Computed values

DFT (r2SCAN) gives a complex of a W vacancy and H in an interstitial position in 2H-tungsten(IV) selenide (space group P6_3/mmc) (2H polytype, at the measured lattice, charge +1, atom: Se with 1 H at 1.49 Å and 2 W at 2.56 Å, 1.5 Å from the defect) (remark: the ground state's spin is unsure) a Se Bader charge q (ground state) of -0.15 e and a change in Se Bader charge relative to the perfect crystal of 0.39 e.